Calculated properties

With rev-vdW-DF2, we obtain for NH3 adsorbed on Al-terminated γ-TiAl(110) (remark: this method missed its lab check on binding energies) a harmonic Gibbs free energy of adsorption at 10 Pa and 200 °C of 0.22 eV, a harmonic Gibbs free energy of adsorption at 10 Pa and 300 °C of 0.43 eV and a harmonic Gibbs free energy of adsorption at 10 Pa and 400 °C of 0.64 eV.